r2SCAN+rVV10 run on RbBeAs (space group P6₃/mmc, No. 194) finished: energy difference (half-Heusler minus reference structure) = 881 meV/atom